Simulation summary

Q: What does PBEsol give for Ti6CuP2 (P-62m)?
A: The density ρ is 5.224 g/cc, the mean nearest-neighbour (NN) spacing is 2.513 Å, the a-axis lattice constant is 6.726 Å, the cell parameter along the c axis is 3.348 Å and the mean first-shell distance at the Ti site is 2.780 Å.

Q: What does r²SCAN give for rhombohedral MgHg2Zn2Te5 (R3m) (R3m order with 21% unlike pairs)?
A: The density ρ is 6.131 g/cc, the mean nearest-neighbour (NN) spacing is 2.727 Å, the a-axis lattice constant is 4.504 Å and the cell parameter along the c axis is 110.5 Å.

Q: What does PBEsol give for triclinic ZnGaAlSe2TeS (P1)?
A: The density ρ is 4.673 g/cc, the mean nearest-neighbour (NN) spacing is 2.384 Å, the a-axis lattice constant is 6.680 Å, the lattice parameter b is 7.939 Å, the cell parameter along the c axis is 10.42 Å and the mean bond length between the Zn site and its 4 nearest neighbours is 2.477 Å.

Q: What does r2SCAN+D3(BJ) give for rhombohedral ZrTeClI (R3m)?
A: The density ρ is 5.178 g/cc, the mean nearest-neighbour (NN) spacing is 2.870 Å, the a-axis lattice constant is 4.400 Å, the cell parameter along the c axis is 21.87 Å and the mean bond length between the Cl site and its 3 nearest neighbours is 2.544 Å.

Task: estimate the r²SCAN result for Sn7Ge4C (P3m1).
Answer: density ρ 5.564 g/cc, mean nearest-neighbour (NN) spacing 2.575 Å, a-axis lattice constant 4.293 Å, cell parameter along the c axis 21.19 Å and mean bond length between the C site and its 4 nearest neighbours 2.438 Å

Task: estimate the r²SCAN result for cubic Ba2Os2O7 (Fd-3m).
Answer: density ρ 8.267 g/cc, mean nearest-neighbour (NN) spacing 2.084 Å, a-axis lattice constant 10.72 Å and mean bond length between the Os site and its 6 nearest neighbours 1.996 Å

Task: estimate the r²SCAN result for rhombohedral HgIn4As4S (R3m).
Answer: density ρ 5.855 g/cc, mean nearest-neighbour (NN) spacing 2.595 Å, a-axis lattice constant 4.306 Å, cell parameter along the c axis 52.54 Å and mean bond length between the In site and its 4 nearest neighbours 2.629 Å

Task: estimate the HSE06 result for monoclinic Ag3POS3 (Cm).
Answer: density ρ 4.628 g/cc, mean nearest-neighbour (NN) spacing 2.087 Å, a-axis lattice constant 8.715 Å, lattice parameter b 7.622 Å, cell parameter along the c axis 6.674 Å and β (conventional cell) 130.9 °

Task: estimate the PBEsol result for Cu2GaMnSe4 (Ama2) (remark: not the ground state).
Answer: density ρ 5.494 g/cc, mean nearest-neighbour (NN) spacing 2.383 Å, a-axis lattice constant 7.824 Å, lattice parameter b 7.805 Å and cell parameter along the c axis 11.24 Å

Q: What does r²SCAN give for tetragonal ZrNiZnSi2 (I-4m2)?
A: The density ρ is 6.293 g/cc, the mean nearest-neighbour (NN) spacing is 2.429 Å, the a-axis lattice constant is 3.732 Å, the cell parameter along the c axis is 10.29 Å and the mean bond length between the Zn site and its 4 nearest neighbours is 2.351 Å.

Q: What does HSE06 give for RbZn2Br5 (C2)?
A: The density ρ is 3.614 g/cc, the mean nearest-neighbour (NN) spacing is 2.547 Å, the a-axis lattice constant is 12.03 Å, the lattice parameter b is 5.840 Å, the cell parameter along the c axis is 8.105 Å and the β (conventional cell) is 96.17 °.

Task: estimate the PBEsol result for monoclinic CoAu3In2 (Cm).
Answer: density ρ 13.19 g/cc, mean nearest-neighbour (NN) spacing 2.620 Å, a-axis lattice constant 13.71 Å, lattice parameter b 3.975 Å, cell parameter along the c axis 8.332 Å and β (conventional cell) 102.7 °